Computed values

TaNbMnRu3 intermetallic (I4/mmm) by MACE-MPA-0 (machine-learned potential) -> enthalpy of formation -0.24 eV atom⁻¹
Hf4NiPtSi6 (hafnium nickel platinum silicide) (Fmm2) by r²SCAN -> enthalpy of formation -0.70 eV atom⁻¹